Calculated properties

C34H26O4 (space group P-1) | r²SCAN+rVV10 shifted to the HSE06 gap | direct absorption coefficient at 589 nm: 27 per μm
Ba2Ag(BO3)2 (space group C2/m) | r²SCAN shifted to the HSE06 gap | direct absorption coefficient at 589 nm: 60 per μm
LiRhF6 (space group #148) | r²SCAN shifted to the HSE06 gap | direct absorption coefficient at 589 nm: 34 per μm
LaIr2O6 (space group #162) | r²SCAN shifted to the HSE06 gap | direct absorption coefficient at 589 nm: 7.3 per μm
K3Ti8O17 (space group Cm) | r²SCAN+U shifted to the HSE06 gap | direct absorption coefficient at 589 nm: 9.0 per μm
RbRuS2 (space group #15) | r²SCAN+rVV10 shifted to the HSE06 gap | direct absorption coefficient at 589 nm: 17 per μm
C8H5NiS3Se2 (space group #4) | r²SCAN+rVV10 shifted to the HSE06 gap | direct absorption coefficient at 589 nm: 17 per μm
Tl2TiS4 (space group #61) | r²SCAN+rVV10 shifted to the HSE06 gap | direct absorption coefficient at 589 nm: 4.4 per μm
Rb2TeSe2 (space group Cmc21) | r²SCAN+rVV10 shifted to the HSE06 gap | direct absorption coefficient at 589 nm: 12 per μm
Cs2CoVS4 (space group #70) | r²SCAN+rVV10 shifted to the HSE06 gap | direct absorption coefficient at 589 nm: 5.2 per μm
Tm3U2O10 (space group #12) | r²SCAN+U shifted to the HSE06 gap (remark: 4f levels left out) | direct absorption coefficient at 589 nm: 34 per μm
Rb3TlTe4 (space group #71) | r²SCAN shifted to the HSE06 gap with spin–orbit coupling | direct absorption coefficient at 589 nm: 23 per μm